Formula, Symmetry, Method, Result
(10-10)-oriented hexagonal Ti₃GeN₂ surface, P6₃/mmc, the study of adsorption in HSE06 (starting from r²SCAN's structures), energy of hydrogen adsorption with the Heyd–Scuseria–Ernzerhof (HSE06) functional -0.13 eV; OH adsorption energy (HSE06) -1.33 eV; ΔE_ads(H) − ΔE_ads(OH) (HSE06) 1.20 eV
CaRuO3, Pnma, DFT-r2SCAN, ρ 5.54 g/cc; cohesive energy E_c 5.46 eV/atom; Fermi-level density of states 0.365 per eV per atom
monoclinic Cd₁₅ReO₈Te₈, C2, DFT-r2SCAN, calculated band gap E_g 0.00 eV
CrNi6Sn, P4/mmm, DFT-r2SCAN, largest site-resolved magnetic moment 2.36 Bohr magnetons; saturation magnetisation μ_0M_s 0.27 T; magnitude of the spin polarization at the Fermi level 47 %; E(lowest non-FM order) − E(FM) 36 meV per magnetic atom